{"compound": "RbHgSbSe3", "space_group": "P2_1/c, No. 14", "system": "(100) facet", "method": "r2SCAN+rVV10", "γ_surf [J/m2]": 0.3}
{"compound": "FePd15Se32", "space_group": "P-1, No. 2", "system": "(1-11) facet", "method": "DFT-r2SCAN", "γ_surf [J/m2]": 0.6}
{"compound": "LuNiGa4", "space_group": "Cmcm, No. 63", "system": "(112) facet, spin polarisation off", "method": "DFT-r2SCAN", "γ_surf [J/m2]": 1.1}
{"compound": "ZrTi2O6", "space_group": "P1", "system": "(01-1) surface", "method": "DFT-r2SCAN", "γ_surf [J/m2]": 1.2}
{"compound": "orthorhombic PtSi", "space_group": "Pnma, No. 62", "system": "(210) facet", "method": "DFT (LDA)", "γ_surf [J/m2]": 1.6}
{"compound": "zircon-type ScPO4", "system": "(310) facet", "method": "DFT-r2SCAN", "γ_surf [J/m2]": 0.9}
{"compound": "Zr4PtGa", "space_group": "P4/mcc", "system": "(101) surface", "method": "DFT-r2SCAN", "γ_surf [J/m2]": 1.8}
{"compound": "chalcopyrite BeSnAs2", "system": "(110) facet", "method": "DFT-r2SCAN", "γ_surf [J/m2]": 0.8}